Computed values

DFT-PBEsol predicts that Ta diffusion along the Σ7 (21-30)[0001] symmetric tilt grain boundary in hcp Ru (remark: the same calculation in r2SCAN missed its lab check; may depend on the cell's width) has a migration barrier of the pair of substitutional Ta and a vacancy on Ru sites (along [0001]) of 2.57 eV, a migration barrier of the Ta interstitial or interstitialcy (along [0001]) of 2.47 eV and a migration barrier of the Ta interstitial or interstitialcy (along [4-510]) of 4.50 eV.